With HSE06 on r²SCAN geometries, we obtain for interstitial Ni at the full screw dislocation core in cubic GaP (No. 216) (Burgers vector 1/2⟨110⟩, line along ⟨110⟩, core structure: glide set, reconstructed with a double period, one defect per 15.4 Å of line) (remark: not checked against measurements) a thermodynamically stable defect charge state at the core, midgap Fermi level of 0.00 e, a most stable charge state in the bulk with the Fermi level at mid-gap of 0.00 e, a core-site defect level (0/-2) above bulk Ev of 1.60 eV and a +1/0 charge-state transition energy in the bulk crystal, away from the dislocation, referenced to the bulk valence band edge of 0.70 eV. With DFT-HSE06, we obtain for C on Ga's site in GaAlSb2 (P-4m2) (an ordered alloy, with the pure elements as reservoirs) (remark: not checked against measurements) an energy of defect formation with the Fermi level at the gap centre of 4.73 eV, a lowest-formation-energy charge state at midgap of 1 e, an E_form at the VBM (q = +1) of 4.19 eV, an E_form at the VBM (q = 0) of 4.83 eV and an E_form at the VBM (q = -1) of 5.76 eV. With DFT-HSE06, we obtain for substitutional Cl on the O site in amorphous In-Ga-O (In:Ga = 3:1) (remark: a learned potential made the glass; not checked against measurements; some sites trap no further electrons; some of its traps are shallow in r2SCAN, and may ionise in a larger cell) a site-to-site standard deviation of the +1/-1 thermodynamic transition level of 0.47 eV. With LAK on r²SCAN geometries, we obtain for an O atom (bonded to 2 Ga and 2 Zn; 3.60 Å from the defect) at interstitial H (charge -1; as H on metal; nearest metals Ga at 1.9 Å, Ga at 2.0 Å, In at 2.0 Å, Zn at 2.6 Å and In at 3.3 Å) in amorphous In-Ga-Zn oxide (In:Ga:Zn = 2:3:1) (remark: such values missed their lab check; a learned potential made the glass; usually not the lowest form at this charge) a ¹⁷O quadrupolar coupling constant C_Q of 1.49 MHz. Calculations on the band of the Ga-O stretch of O bonded to Ga and Mo (mixed with the Mo-O stretch of O bonded to Ga and Mo; one mode per cell) at the reacting site after the step O-H* + MoO2Cl2 → O-MoO2Cl* + HCl on amorphous InGaZnO4 with 6.9 OH per nm² (1.2 nm² cell) with rev-vdW-DF2 (remark: one small patch, and a learned potential made the glass; the product may have lower forms) yield a mean length of the bonds involved in the stretch of 1.840 Å. Calculations on the reaction Ir(EtCp)(cod)* + O* → Ir(EtCp)* + cyclo[CH(O)CH2CH2CHCHCH2CH2CH]* on Ir(111) precovered with 5.0 O per nm² (1.61 nm² cell, cod: 1,5-cyclooctadiene) with optB88-vdW//rev-vdW-DF2 (remark: the same calculation in rev-vdW-DF2 missed its lab check on clean surfaces' barriers; DFT didn't follow the whole path) yield an activation energy Ea (reference: reactants adsorbed separately) of 2.07 eV. With HISS, we obtain for H_i in a-In-Ga-Mg-O (In:Ga:Mg = 1:1:1) (154-atom sample no. 4, Fermi level at the conduction band minimum, against ½H2) (remark: a learned potential made the glass; not checked against measurements) a formation energy of the most favorable site in the +1 charge state of -0.50 eV, a most-stable-site formation energy (charge -1, only hydridic H counted at -1) of -0.03 eV and a formation energy of a hydroxyl with two nearby trapped electrons at the most stable site in charge state -1 of -0.49 eV. With DFT-r2SCAN, we obtain for interstitial O in amorphous In-Ga-Zn oxide (In:Ga:Zn = 1:3:6) (at a site where it rests at charge 0 as a peroxide ion, with O bonded to Zn at 1.96 Å, Zn at 1.98 Å, and O bonded to Zn at 2.01 Å, Zn at 2.07 Å) (remark: a learned potential made the glass; not checked against measurements, and a related check on crystals missed; a single hole may be bound too weakly; one site in one model; includes a lasting rearrangement of the glass) a U_eff of 0.19 eV. With transition-state theory on PBEsol, we obtain for one Fe adatom at the triangular-microfaceted B step of the Ti(0001) surface (remark: the same calculation in r2SCAN+rVV10 missed its lab check on barriers; the adatom is metastable, as it's lower once it enters or rearranges the surface; a lower route may have been missed; functionals disagree on its spin; the prefactor is assumed, and may be tenfold off) a ledge-diffusion hop rate per path along the step bottom at 25 °C of 2.8e+08 s⁻¹, a ledge-diffusion hop rate per path along the step bottom at 100 °C of 1.7e+09 s⁻¹, a ledge-diffusion hop rate per path along the step bottom at 250 °C of 1.4e+10 s⁻¹ and a ledge-diffusion hop rate per path along the step bottom at 400 °C of 4.6e+10 s⁻¹. With DFT-HSE06, we obtain for a K interstitial in cubic SrTiO₃ (remark: a lower state may be missing; this method missed its lab check) a highest thermodynamically stable charge state of 1 e and a q_min (lowest stable charge state) of 0.00 e. With DFT-r2SCAN, we obtain for an extra Ni atom in hydrogenated amorphous silicon carbonitride (SiCN:H) with 39% H (charge 0, mean over cells) (remark: the glass is a bond-switching model) a Bader charge on the nickel (Ni) atom at the migration transition state of 0.11 e and a transition-state strain energy of the glass matrix for migration of 0.57 eV. With DFT-HSE06, we obtain for vanadium replacing Zr in monoclinic ZrO₂ (No. 14) (net spin 2 μB at charge -1 and 3 μB at charge -2) (remark: such barriers missed their lab check, and real ones can be far lower) a classical barrier for electron capture at charge state -1 (configuration-coordinate diagram) of 0.02 eV and a Marcus barrier for electron capture in charge state -1 of 0.02 eV.